Simulation summary

| Crystal | Space group | System | Method | Remark | Result |
|---|---|---|---|---|---|
| tetragonal InAgS2 | - | bands: hse06, direction: fastest, kelvin: 300, field: 100, length: 50, height: 0.6 | ensemble Monte Carlo (on r²SCAN's valleys corrected by HSE06, with an input set by hand) | with an input chosen by hand, still rising where the simulation ends | peak electron drift velocity 1.72 10⁷ cm/s |
| ZnBe2O3 (zinc beryllium oxide) | Cmc21 | temperature: 300 | Boltzmann equation in PET-MAD, on a structure that the potential relaxed and DFT didn't | - | orientationally averaged κ_ph at T = 300 K from the BTE with MLIP force constants 28.36 W/m·K; κ_ph at 300 K along the most thermally conductive direction, from the BTE using a machine learning potential (MLP) 30.30 W/m·K; LTC in the most thermally resistive direction at 300 K from the phonon Boltzmann equation with MLIP force constants 25.03 W/m·K; κ_L anisotropy (max/min) at 300 K from the phonon BTE with an ML potential 1.21; MLIP-BTE average κ_lat at 300 K with no isotope scattering 29.73 W/m·K; mean relative phonon linewidth at 300 K (BTE, machine-learning potential) 0.80 % |